A recoiling Sb atom in GaSb (gallium(III) antimonide) (space group F-43m, #216) (bonded to 4 Ga, 144-atom cell at 0 K, kicked about 3° off [111], 68° from pointing at a bonded neighbour, on a line that passes 2.3 Å from the Ga atom 4.5 Å ahead, one trajectory after a recoil of 11.9 eV) was studied in r2SCAN molecular dynamics (remark: may depend on what counts as a vacant site), where its number of vacant Ga sites left equals 0.00 and its number of vacant Sb sites left equals 0.00.